Computed values

transition-state theory on HSE06-D3(BJ)//r2SCAN+rVV10 run on native cobalt oxide, modelled as wurtzite CoO(0001) with 5.7 bridging OH/nm², reaction Ru(tmm)(CO)3 → C7H5O3Ru* + H* (by C-H scission, and then H2O leaves to the gas; Ru(tmm)(CO)3 = tricarbonyl(trimethylenemethane)ruthenium) at a full inhibitor layer of acetic acid (bound by AcOH + OH* → C2H3O2* + H2O; 5.7 per nm²), less one molecule per cell,, 1.40 nm² supercell, gas pressure 10 Pa (remark: not checked against measurements; from a constrained structure, not a true saddle; the highest top is that of the by-product's leaving; the true top may be higher; with estimated vibrations) finished: log10 of the net rate per site in s⁻¹ at 150 °C, for this reaction in the absence of competing ones = -18.6, log10 of the net rate per site in s⁻¹ at 250 °C, for this reaction in the absence of competing ones = -15.2, log10 of the net rate per site in s⁻¹ at 350 °C, for this reaction in the absence of competing ones = -12.8
optB88-vdW//r2SCAN+rVV10 run on pristine Mo(110), reaction SiPh(OMe)3 → C9H13O3Si* + H* (by C-H scission; SiPh(OMe)3 = trimethoxy(phenyl)silane), 1.12 nm² surface unit cell (remark: r2SCAN+rVV10 missed its lab check on barriers; crowded by its periodic images) finished: reaction barrier from the adsorbed state = 0.89 eV, TS energy relative to separated reactants = -2.92 eV
rev-vdW-DF2//r2SCAN+rVV10 run on O2 adsorbed on α-cristobalite SiO2(101) with 4.9 F per nm², coverage 0.61 per nm², intact (remark: not checked against measurements) finished: adsorption energy E_ads (negative = exothermic) = -0.10 eV
HSE run on monoclinic HfO2 [P21/c, #14], P atom occupying an O lattice site, O site in a shell of 4 Hf, mean radius 2.20 Å, charge states +5 and +4 with net moments of 0 μB and 1 μB respectively, the +5 state being metastable (remark: it has rearranged away from the named sites; one charge is never the lowest (negative U); an unsure charge correction; such energies were too low in their lab check) finished: vertical emission energy for radiative electron capture at charge state +5 = 1.13 eV, E_opt (vertical), electron photoionization to the conduction band from charge +4 = 5.61 eV
HISS run on an O vacancy near the interface of Al2O3 on Si(001), 5.4 Å into the amorphous Al2O3 from interface 1, the upper (001) face of Si against Al2O3, at a site bonded to 4 Al (remark: one site in one model; shallow levels aren't counted; a lower structure may be missing) finished: equilibrium charge state for any Fermi level position in the Si gap = 2 e
r2SCAN-D4//ωB97X-D3(BJ) run on abstraction SiH3N(CH3)2(g) + H(g) → SiH3N(CH2)(CH3)(g) + H2(g) (remark: the same calculation in ωB97M-V missed its lab check on activation energies) finished: enthalpy barrier at 298 K with respect to the free reactants on the doublet potential energy surface = -17.1 kJ/mol
r2SCAN+rVV10 run on wurtzite GaN with Li on 2.08% of the cation sites and Si on 4.17% of the cation sites, stress-free, one quasi-random Ga45Si2LiN48 cell, single domain finished: piezoelectric tensor component e33 at fixed internal coordinates = -0.84 C/m², e33^int = 1.64 C/m², C33 (clamped-ion) = 468 GPa
r2SCAN+rVV10 run on bare Co(0001) surface, C atom (bonded to 3 H and O) of intact adsorbed MeOH, 1.19 nm⁻² coverage finished: d_C-H = 1.09 Å, d_C-O = 1.44 Å, Δz above the uppermost heavy atom of the adsorbate-free surface = 3.1 Å
RPBE run on Mo solute at the hcp Ru (21-31) twin boundary, boundary loaded with 1.07 solute atoms per nm² (remark: the same calculation in r2SCAN missed its lab check) finished: most negative segregation energy among the sites, from the most stable site in bulk Ru (negative = attractive) = -0.28 eV
DFT-LDA run on TiO2:Mg,Ta (α-PbO2 type, 2 Mg_Ti + 4 Ta_Ti per 12 f.u.), lowest-energy config. found, stress σ = 0 (remark: the same calculation in r2SCAN+rVV10 missed its lab check; these methods wrongly put other TiO2 phases below rutile; the α-PbO2-type cell's phonons weren't tested) finished: energy with the rutile phase taken as zero = -22.4 meV per formula unit
RPBE on r2SCAN+rVV10 geometries run on orthorhombic (Pca2_1) Hf0.5Zr0.5O2(111) ferroelectric capacitor with Ru(0001) electrodes at zero bias, 6 cation planes thick, ordered alloy, hcp Ru strained to fit the film, abrupt single-domain model, polarization counted from cubic fluorite, with La in place of all the outermost cations and 1/2 O removed for each outermost cation at its top interface, polarized away from the top interface (remark: not checked against measurements) finished: E⊥ in the film (normal to the film plane, negative if opposing P) = -3.3 MV/cm
GGA-PBEsol run on a (111) superlattice of perovskite SrTiO3 and CaZrO3, 3 and 1 cation planes in turn, stress-free (remark: not checked against measurements) finished: formation energy relative to 0.75 perovskite SrTiO3 + 0.25 perovskite CaZrO3 = 91.9 meV per formula unit
DD-r2SCAN run on hexagonal La2O3 [P-3m1], Si on La's site next to a vacancy of O, in its lowest form at each charge (remark: not checked against measurements) finished: ε(+2/+3) − Ev = 4.09 eV, pressure coefficient of the (+3/+2) transition level relative to the valence band maximum = -5 meV/GPa, pressure coefficient of the depth of the (+3/+2) charge transition level below the conduction band edge = 8 meV/GPa
RPBE//rev-vdW-DF2 run on CH2NH on Al/Co-terminated CoAl(110) (remark: the same calculation in rev-vdW-DF2 missed its lab check on binding energies) finished: harmonic ΔG_ads at 200 °C, 10 Pa = 0.22 eV, harmonic ΔG_ads at 300 °C, 10 Pa = 0.49 eV, harmonic ΔG_ads at 400 °C, 10 Pa = 0.77 eV
PBEsol on HSE06+D3(BJ) geometries run on single-layer WSe2 with an amorphous HfO2 overlayer, Se vacancy (charge -2; 1.6 Å into the monolayer WSe2 from the interface; nearest its centre are W at 2.4 Å, W at 2.6 Å and W at 2.6 Å) in a stack (remark: atoms' shifts narrowly missed their lab check; one small model of the interface) finished: mean defect-induced chemical shift of the selenium 3d binding energy (initial state, 2 atoms at 3.3 Å from the defect centre) = -0.58 eV, defect-induced initial-state Hf 4f core-level shift for one atom 3.5 Å from the defect center = -0.02 eV, defect-induced initial-state Se 3d core-level shift for one atom 3.5 Å from the defect center = -0.79 eV, defect-induced initial-state O 1s core-level shift for one atom 3.6 Å from the defect center = -0.07 eV, defect-induced initial-state O 1s core-level shift for one atom 3.7 Å from the defect center = -0.02 eV, defect-induced initial-state W 4f core-level shift for one atom 4.1 Å from the defect center = -0.65 eV
PBE0-D3(BJ)//ωB97X-D3(BJ) run on abstraction reaction GeCl4 + CH3 → GeCl3 + CH3Cl in the gas phase (remark: the same calculation in ωB97M-V missed its lab check on activation energies) finished: enthalpy barrier at 298 K with respect to the free reactants on the doublet potential energy surface = 52.5 kJ/mol
r2SCAN+rVV10 run on clean TiN(100), tricarbonyl(trimethylenemethane)ruthenium adsorbed on a full inhibitor layer of butanal (bound by butanal → C4H7O* + ½ H2; 5.6 per nm²), 1.78 nm² surface unit cell (remark: not checked against measurements; its electronic state is in doubt) finished: molecular adsorption energy (negative if bound) = -0.51 eV
HSE06 ΔSCF on r2SCAN geometries run on C [Fd-3m, #227], substitutional Sn adjacent to substitutional O, charge 0, atom: C with 3 C at 1.49 to 1.56 Å and 1 Sn at 2.24 Å, 2.2 Å from the defect (remark: such values missed their lab check) finished: C 1s core-level shift relative to the perfect crystal = -2.46 eV
transition-state theory on rev-vdW-DF2//r2SCAN+rVV10 run on clean Si(001)-2×1, with its top layer of Ge, reaction Si2H6(g) → Si2H5* + H* (dissociative adsorption) at the two atoms of one dimer (bare Ge and bare Ge), 2.36 nm² cell (remark: r2SCAN+rVV10 missed its lab check on barriers) finished: log10 of the gas-surface reaction rate in s⁻¹ per free site at a reactant gas pressure of 1 Torr and 400 °C = 0.6, log10 of the gas-surface reaction rate in s⁻¹ per free site at a reactant gas pressure of 1 Torr and 600 °C = 0.9, log10 of the gas-surface reaction rate in s⁻¹ per free site at a reactant gas pressure of 1 Torr and 800 °C = 1.1, log10 of the gas-surface reaction rate in s⁻¹ per free site at a reactant gas pressure of 1 Torr and 1000 °C = 1.3, log10 of the surface reaction rate constant in s⁻¹, starting from the adsorbed state, at 400 °C = 7.7, log10 of the surface reaction rate constant in s⁻¹, starting from the adsorbed state, at 600 °C = 8.6
HSE run on wurtzite GaN [P63mc], interstitial F, with the pure elements as reservoirs (remark: a lower state may be missing; not checked against measurements) finished: formation energy (EF = Eg/2) = 0.51 eV, favored charge state for the Fermi level at the gap center = -1 e, E_f(q = +1, EF = E_VBM) = 0.67 eV, E_f(q = -1, EF = E_VBM) = 2.12 eV
PBE0-D3(BJ) on r2SCAN+rVV10 geometries run on Si32P4O74 model of phosphosilicate glass with one phosphorus atom per eight silicon atoms, one HF molecule, at the migration bottleneck of one glass model, centred 2.12 Å from the nearest atom before gas insertion, tightest contact 1.96 Å from guest H to host O (remark: not checked against measurements; the glass is a bond-switching model; a lower path may be missing) finished: Ea for permeation (highest transition state on the easiest route through the glass vs. the free gas) = 0.11 eV, activation energy for diffusion, from the most stable site to the top of the easiest path through the glass = 0.78 eV
HSE06 ΔSCF on r2SCAN+rVV10 geometries run on ZrO2(-111) (monoclinic, hydroxylated, bridging OH at 4.5 nm⁻²), surface Zr atom (bonded to 6 O, and to F of the adsorbate; 1.5 Å below the adsorbate-free surface's top heavy atom; one of 2 alike) beside reacted ClF3 (split into ClF (on O) and 2 × F (on Zr)), 0.75 nm⁻² coverage (remark: its lab check passed, but had no case like this; other products may be lower; less sure for a transition metal in a compound) finished: Zr 3d5/2 relative binding energy (substrate line set to zero) = 0.12 eV
rev-vdW-DF2//r2SCAN+rVV10 run on clean Ni(100) surface after uptake of 8.3 S atoms/nm², removal of one surface atom as Ni(g), surface unit cell of 0.96 nm² (remark: not checked against measurements; an upper bound; its electronic state is in doubt) finished: minimum removal energy over the sites sampled, any ligands coming from the surface = 6.13 eV
scalar-relativistic LDA run on free pair of neutral iron and cesium atoms, energy: CM frame, scattering: classical, potential: repulsive part, state: lowest found (remark: not checked against measurements) finished: σm at 100 eV = 4.29 Å², σm at 300 eV = 2.74 Å², σm at 1000 eV = 1.51 Å², σm at 3000 eV = 0.800 Å²
rev-vdW-DF2 run on the reaction SiI3N(C(CH3)(NCH3))(CH3)* → SiI2N(C(CH3)(NCH3))(CH3)* + I* on Si-terminated CoSi2(111) (remark: this method missed its lab check; a lower, chelated state may have been missed) finished: ETS − EIS, with the adsorbed reactant as initial state = 0.21 eV
r2SCAN on r2SCAN+rVV10 geometries run on organosilicate glass (SiCOH) with 25% of its bridges as Si-CH2-Si (Si32C16O48H32 model), reaction Si-O + H2O → Si-OH + H-O of one molecule with one Si-O bond, scission of one 1.63 Å bond chosen for its low-lying transition state, with 3 O and 1 C around the attacked silicon and 2 Si subtending 138° at the leaving oxygen (remark: barely checked against measurements; the glass is a bond-switching model; probably about 0.2 eV too low, to judge by coupled cluster on molecules; the highest of 2 saddles) finished: E(TS) − E(free molecule) − E(empty glass) = 0.94 eV, activation energy relative to the molecule's lowest-energy state next to the bond = 1.30 eV
r2SCAN+rVV10 on rev-vdW-DF2 geometries run on bare α-Al2O3(0001) slab, ordered monolayer of the sulfonic acid C12H26O3S (R-SO3H → RSO3* + H*, R = dodecyl, H* on a surface anion), 2.56 molecules/nm², 1 per cell (remark: this kind of calculation missed its lab check; such changes were mostly too negative) finished: coating-induced vacuum level shift without band bending = -0.24 eV
r2SCAN+rVV10 run on ML GeSe (structure type: SnS), at +2% strain along the zigzag axis with the other axis held, uniform polarization reversal at fixed lattice, s is the path length over all atoms (remark: not checked against measurements) finished: ΔE(s = 0 → 0.18 Å) = 54.6 meV per 4-atom cell, ΔE(s = 0 → 0.41 Å) = 268.1 meV per 4-atom cell, ΔE(s = 0 → 0.62 Å) = 373.0 meV per 4-atom cell, ΔE(s = 0 → 0.91 Å) = 258.0 meV per 4-atom cell, ΔE(s = 0 → 1.13 Å) = 210.2 meV per 4-atom cell
ωB97M-V//ωB97X-D3(BJ) run on gaseous CCl, name: chloromethylidyne radical (remark: not checked against measurements) finished: IP_vert = 9.02 eV, vertical first electron affinity = 0.86 eV, anion VDE = 1.56 eV
optB88-vdW//rev-vdW-DF2 run on RuO(OH)(a) → RuO2(a) + H(a) on the Al-terminated (100) face of RuAl (remark: the same calculation in rev-vdW-DF2 missed its lab check) finished: ETS − EIS, with the adsorbed reactant as initial state = 1.07 eV
ωB97M-V//ωB97X-D3(BJ) run on gas-phase dissociation Mo(NtBu)(NH2)⁺ → Mo(NtBu) + NH2⁺ (remark: not checked against measurements; a ground state's spin is unsure) finished: dissociation energy at 0 K = 8.50 eV
HSE run on Se_int inside the layer in free-standing Janus MoSSe monolayer (2H phase) (remark: the same atoms are lower as another defect; such sites, shapes and spins missed their lab check) finished: M_tot (spin only, q = +2) = 0.0 μ_B, M_tot (spin only, q = +1) = 1 μ_B, M_tot (spin only, q = 0) = 0.0 μ_B